Crystal  Symmetry  System  Functional  Remark  Result
Ir(EtCp)(chd) adsorbed on Ir(111) precovered with 3.7 NH per nm²  -  1.61 nm² cell, chd: 1,3-cyclohexadiene  RPBE//rev-vdW-DF2  the same calculation in rev-vdW-DF2 missed its lab check on clean surfaces; the layer has a lower arrangement that the search missed; the search may have missed a lower arrangement of the layer; it binds differently on the clean surface  change in adsorption energy from the clean surface (positive if weaker) -0.30 eV
Ga-Zn-O in the amorphous phase (Ga:Zn at. ratio 1:1)  -  H atom (of a hydroxyl; nearest O at 0.994 and 1.69 Å; its O has Ga at 1.88 Å (which has 5 O), Zn at 2.02 Å (4 O)) at interstitial H (charge +1; as a hydroxyl; nearest metals Zn at 2.2 Å, Ga at 2.3 Å, Zn at 2.4 Å, Zn at 2.6 Å and Ga at 2.6 Å)  r2SCAN  such values missed their lab check, which had only other elements; a learned potential made the glass  quadrupole coupling C_Q of ²H 0.204 MHz; field-gradient asymmetry η 0.10
alpha-quartz SiO2  -  Mg_Si–Cu_i, charge +2, spin 3/2, about C1 symmetry, nucleus: O with 1 Si at 1.62 Å, 1 Mg at 1.91 Å and 1 Cu at 1.92 Å, 3.24 Å from the atom with the most spin  DD-PBE0 on HSE06 geometries  the sign means little, as η is near 1  quadrupole coupling eQVzz/h of ¹⁷O -3.65 MHz
in-plane diffusion of Nb in the Σ3 (111)/[1-10] symmetric tilt GB of BCC Mo  -  -  PBEsol  the same calculation in r2SCAN missed its lab check  energy of the substitutional Nb above the most stable state of Nb there 0.00 eV; energy of the pair of substitutional Nb and a vacancy on Mo sites above the most stable state of Nb there 0.82 eV; energy of the Nb interstitial or interstitialcy above the most stable state of Nb there 0.95 eV
ZnInGaO4  R3m  W on In's site, ordered model, charge +2, 1 unpaired electron, no free-carrier scattering, 1e20 defects/cm³  PBEsol (partly with r²SCAN force constants) + T-matrix and Boltzmann transport  the same calculation in r2SCAN missed its lab check on dopants that give free carriers; the defect's scattering is probably a little low; leaves out scattering by the defect's spin or reorientation; the change in the bonds probably reaches beyond the atoms calculated; the real, disordered material conducts heat much less well; sensitive to a small gap between the defect's levels  lattice thermal conductivity at 300 K (perpendicular to c) 18.4 W/(m K); lattice thermal conductivity at 300 K (along c) 13.4 W/(m K)
β-Ga2O3  C2/m  F on O's site next to a vacancy of Ga, charge 0, spin 1, on the Ga site with 4 O at a mean 1.84 Å and the O site with 3 Ga at a mean 1.91 Å, about C1 symmetry, nucleus: F with 2 Ga at 1.95 to 1.97 Å, part of the defect, 7.39 Å from the atom with the most spin  HSE06  in a test radical the isotropic part was over 25% off the all-electron value  isotropic ¹⁹F hyperfine coupling a -0.09 MHz; axial ¹⁹F hyperfine coupling b (A∥ = a + 2b) 1.22 MHz
wurtzite AlN  P63mc  Ti on Al's site next to Zn on Al's site, charge -1, spin 1/2, about Cs symmetry, nucleus: Al with 4 N at 1.85 to 1.90 Å, 3.19 Å from the atom with the most spin, mean of 2 alike  DD-PBE0 on HSE06 geometries  -  net spin on the atom (in its Voronoi cell) 0.005 electrons
decomposition of surface-bound HCOOH to surface-bound HCOO and H on Ru(10-15) with 8.9 coadsorbed CO per nm²  -  cell cross-section 1.35 nm^2  harmonic transition-state theory on r²SCAN+rVV10//rev-vdW-DF2  the same calculation in rev-vdW-DF2 missed its lab check on clean surfaces' barriers; the layer rearranges into a higher form than its reference, and a lower one may exist; the search may have missed a lower arrangement of the layer  log10 of the forward rate constant in s⁻¹ (200 °C) 8.2; log10 of the forward rate constant in s⁻¹ (300 °C) 8.9; log10 of the forward rate constant in s⁻¹ (400 °C) 9.5
ordered Hf0.5Zr0.5O2  Pc, no. 7  Ta_Hf–V_Hf, atomically ordered alloy, global-minimum geometry for each charge state q  r2SCAN  not checked against measurements  transition level above valence band (-1/-3) 0.94 eV; pressure coefficient of the transition level's height above the valence band (-1/-3) 14 meV/GPa; pressure coefficient of the transition level's depth below the conduction band (-1/-3) -1 meV/GPa
Si2Cl6(ad) → 2 SiCl3(ad) on Si-terminated NbSi2(10-12), precovered with 16.9 Nb per nm²  -  cell cross-section 1.53 nm^2  r²SCAN+rVV10//rev-vdW-DF2  the same calculation in rev-vdW-DF2 missed its lab check on clean surfaces' barriers; the surface itself rearranges; the layer rearranges into a lower form than its reference; the layer is metastable; only an estimate, as no saddle converged; a reactant or product has no intact minimum  energy of the transition state relative to the gas-phase reactant -1.87 eV
gaseous HfCl3(NH2)  -  name: amidotrichlorohafnium  binary-encounter-Bethe (BEB) theory on G0W0 levels//ωB97X-D3(BJ)  not checked against measurements  total electron-impact ionization cross section at 12 eV 0.160 Å²; total electron-impact ionization cross section at 15 eV 2.40 Å²; total electron-impact ionization cross section at 20 eV 6.63 Å²; total electron-impact ionization cross section at 30 eV 12.0 Å²; total electron-impact ionization cross section at 50 eV 16.2 Å²; total electron-impact ionization cross section at 70 eV 16.9 Å²
gas-phase abstraction Ti(CH3CH(CH3)O)4 + H → Ti(CH3CH(CH3)O)3(CH3C(CH3)O) + H2  -  -  ωB97M-V//ωB97X-D3(BJ)  this method missed its lab check on transition metals' reaction enthalpies  reaction enthalpy at 298 K -55.5 kJ/mol; Gibbs energy of reaction at 100 °C and 1 bar -65.6 kJ/mol; Gibbs energy of reaction at 200 °C and 1 bar -68.8 kJ/mol; Gibbs energy of reaction at 300 °C and 1 bar -72.2 kJ/mol; Gibbs energy of reaction at 400 °C and 1 bar -75.7 kJ/mol
Pt2Al3  P-3m1  off-center O on Pt's site  r2SCAN  not checked against measurements; a lower pair with a displaced host atom isn't counted  formation energy relative to that of O's most stable site (extreme Pt-rich limit, where a native defect costs no energy) 0.62 eV
wurtzite Al0.67Sc0.33N(0001) capacitor with Ru(0001) electrodes under short-circuit boundary conditions  -  8 cation planes thick, ordered alloy with zigzag chains of the rarer cation, hcp Ru strained to fit the film, abrupt single-domain model, with 1 N added for each outermost cation at its top interface, polarized toward the top interface  PBEsol on r²SCAN+rVV10 geometries  not checked against measurements; includes any change in the interface's reconstruction  energy change from the stoichiometric interface (relative to N2 at 0 K, uncorrected) -1.01 eV per N added
(Be, Si) co-doped layered hexagonal AlN with 25% Be and 25% Si on the cation sites, layers held flat  -  fully relaxed, single Al24Be12Si12N48 SQS  r²SCAN+rVV10  -  effective coordination number of Al 4.3; mean bond length of Al 1.907 Å; effective coordination number of Be 3.2; mean bond length of Be 1.766 Å; effective coordination number of Si 4.0; mean bond length of Si 1.783 Å
gaseous Zn(CH2SiMe3)Cl  -  name: chloro(trimethylsilylmethyl)zinc  binary-encounter-Bethe (BEB) theory on G0W0 levels//ωB97X-D3(BJ)  not checked against measurements  total electron-impact ionization cross section at 100 eV 21.4 Å²; total electron-impact ionization cross section at 200 eV 17.0 Å²; total electron-impact ionization cross section at 500 eV 10.2 Å²; total electron-impact ionization cross section at 1000 eV 6.28 Å²
*HCHO → *HCO + *H on Rh(111) predosed with fluorine to 11.9 atoms nm⁻²  -  cell cross-section 1.01 nm^2  harmonic transition-state theory on r²SCAN+rVV10//rev-vdW-DF2  the same calculation in rev-vdW-DF2 missed its lab check on clean surfaces' barriers; the barrier may be too high, as the path starts above the reactants' lowest state; any barrier to entering the layer is left out; only an estimate, as no saddle converged; the slab's lower magnetic state isn't used  log10 of the reaction probability per collision from the gas (300 °C, if the layer doesn't block it) -1.8
amorphous-phase LaAlO3  -  reaction La-O + H2 → La-H + H-O of one molecule with one La-O bond, a single bond of length 2.79 Å selected for low TS energy, target La bound to 6 O, departing O bound to 4 La at 87°, 127° and 130° from the bond  transition-state theory on r²SCAN+rVV10  not checked against measurements; a learned potential made the glass; the search is unsure in glasses with a metal; the attacked bond doesn't fully break; no tunnelling or back reaction  log10 of the rate constant in s⁻¹ (once the molecule is beside the bond, 400 °C) 9.4; log10 of the rate per bond in s⁻¹ (in equilibrium with the gas at 1 bar, 400 °C) 3.7; log10 of the rate constant in s⁻¹ (once the molecule is beside the bond, 900 °C) 10.3; log10 of the rate per bond in s⁻¹ (in equilibrium with the gas at 1 bar, 900 °C) 4.9
interstitial H near the interface of amorphous La2O3 on amorphous HfO2  -  5.3 Å into the amorphous La2O3 from interface 2, bonded to 1 La + 1 O at charge +1, bonded to 3 La at charge -1  HSE06  one site in one model; the H stays a proton, with its electrons on the stack's own atoms  net spin moment (charge state 0) 1 μB; length of the H atom's shortest bond, to O (charge state 0) 0.972 Å; intrinsic atomic orbital (IAO) charge of the H atom (charge state 0) 0.32 e; largest Hirshfeld spin of one atom, on La (charge state 0) 0.24 μB
C_O with an additional H near the a-SiO2/a-InGaZnO4 interface, model 2  -  depth in a-InGaZnO4 = 3.4 Å, relative to interface 2  HISS  one site in one model; shallow levels aren't counted; the passivant doesn't stay bonded at the defect; includes a wider rearrangement of the stack  stable charge with the Fermi level at the VBM of amorphous InGaZnO4 7 e; stable charge with the Fermi level at the CBM of amorphous InGaZnO4 -1 e
rock-salt PbSe  Fm-3m, no. 225  Au_i  DD-RSH-CAM + a hydrogenic model with r²SCAN's band mass  a lower state may be missing; spin-orbit coupling matters here, and is left out; less sure for a partly filled d or f shell; this method missed its lab check  transition level above valence band (+1/0) 0.54 eV; transition level below conduction band (+1/0) 0.00 eV
2H-MoSe2  -  Bi_Mo  DD-RSH-CAM  not converged with the cell's size; this method missed its lab check on levels  zero phonon line (electron capture at charge 0) 0.88 eV; relaxation energy (electron capture at charge 0) 0.03 eV; emission peak if radiative (electron capture at charge 0) 0.85 eV; emission width at 300 K (electron capture at charge 0) 0.09 eV
N1 V2  P-31m, no. 162  O_i, another low-energy site, O coordinated by 6 V and 1 N, host N displaced off its lattice sites, 1.89 Å from the nearest ideal V site  r2SCAN  rough, from a coarse k-mesh  relaxation volume 4.3 Å³
unbroken Si–O bond near the interface of nitrided SiO2 on (001) silicon  -  0.9 Å into the amorphous SiO2 from interface 1, total charge 0, reaction: among the atoms of Si-O + H2O, a step that breaks O-H and forms Si-O and O-H  r2SCAN  one path at one site in one model; a more direct path may be much lower; a higher saddle may be missing; not checked against measurements  energy of the transition state relative to the neutral site alone and H2O in the gas 1.87 eV
amorphous In-Ga-Zn oxide (In:Ga:Zn = 1:4:1)  -  H atom (neighbours Ga at 1.60 Å (which has 3 O), In at 2.06 Å (5 O); nearest O at 2.66 and 2.69 Å) at an O vacancy holding one H (charge 0; as H on metal; the missing O was bonded to 1 In and 2 Ga; nearest metals Ga at 1.7 Å, In at 2.2 Å, Ga at 2.9 Å, Ga at 3.2 Å and Ga at 3.6 Å)  r2SCAN  a learned potential made the glass; it may ionize in a larger cell; this form is never the stable one in HSE06  net s spin on the atom (in its PAW sphere) 0.001 electrons
rutile SnO2  P42/mnm  Zn on Sn's site, charge +1, spin 3/2, about Cs symmetry, nucleus: Sn with 6 O at 2.06 to 2.09 Å, 4.24 Å from the atom with the most spin, mean of 2 alike  PBEsol on HSE06 geometries  a lower, rearranged state exists; not a gapped ground state in this method  net spin on the atom (in its Voronoi cell) 0.000 electrons
Ga-Zn-O in the amorphous phase (Ga:Zn at. ratio 1:5)  -  Zn atom (neighbours O at 2.00, 2.08 and 2.19 Å; H at 1.69 Å; nearest metal Zn at 2.71 Å; 1.69 Å from the defect) at an O vacancy with one H 2.8 Å away (charge -1; as H on metal; the missing O was bonded to 1 Ga and 2 Zn; the metals nearest to the vacant site are Zn at 1.5 Å, Ga at 1.6 Å, Zn at 1.9 Å, Zn at 3.2 Å and Zn at 3.5 Å)  LAK ΔSCF on r²SCAN geometries  not checked against measurements; a learned potential made the glass; metals trap two of the electrons, and in HSE06 such forms are almost never as stable as charge +1; without the cell's charged background, about 0.2 eV higher per unit of positive charge  core-level Zn 2p binding-energy shift (relative to its element's mean in the defect-free film) 0.13 eV
(0001) face of β-Si3N4 carrying 6.0 Si–H and 6.0 NH per nm²  -  etch step (*N)2(*NH)SiH + HF(g) → (*N)(*NH)SiHF + *NH (HF breaking the Si-N back bond (to *N)), supercell cross-section 1.50 nm²  transition-state theory on RPBE//r²SCAN+rVV10  r2SCAN+rVV10 missed its lab check on barriers  log10 of the rate of crossing the barrier in s⁻¹ (from the gas at 1 Torr, per free site, 25 °C) -12.6; log10 of the rate of crossing the barrier in s⁻¹ (from the gas at 1 Torr, per free site, 250 °C) -6.3; log10 of the rate of crossing the barrier in s⁻¹ (from the gas at 1 Torr, per free site, 600 °C) -3.0
ferroelectric orthorhombic HfO2  -  N_O–H_i, +1 charge state, spin-1/2, at the O site with 3 Hf neighbors at an average distance of 2.10 Å, near-C1 symmetry  PBEsol on HSE06 geometries  this charge is never the stable one; the electron may be partly the host's own  net spin on all the H atoms 0.03 electrons; net spin on all the Hf atoms 0.02 electrons; net spin on all the N atoms 0.51 electrons; net spin on all the O atoms 0.44 electrons
4H-SiC  -  Re_Si, 4H, charge state +1, spin 1, k site of Si, near-C3v point group  HSE06  -  net spin on all the C atoms 0.26 electrons; net spin on all the Re atoms 1.43 electrons; net spin on all the Si atoms 0.30 electrons
Al(acac)I2* → Al(acac)I* + I* on the Al/Ir-terminated IrAl(110) surface  -  acac: acetylacetonate  RPBE//rev-vdW-DF2  -  activation barrier from the adsorbed reactant 0.12 eV; energy of the transition state relative to the gas-phase reactant 0.11 eV
amorphous In-Ga-Zn-O (In:Ga:Zn = 2:3:1)  -  O atom (bonded to 3 In; 3.59 Å from the defect) at an O vacancy with one H 2.9 Å away (charge -1; as H on metal; the missing O was bonded to 1 In and 2 Ga; the metals nearest to the vacant site are Ga at 1.4 Å, Ga at 1.6 Å, In at 2.2 Å, Ga at 2.8 Å and Ga at 3.5 Å)  LAK on r²SCAN geometries  such values missed their lab check; a learned potential made the glass; metals trap two of the electrons, and in HSE06 such forms are almost never as stable as charge +1  quadrupole coupling C_Q of ¹⁷O 3.39 MHz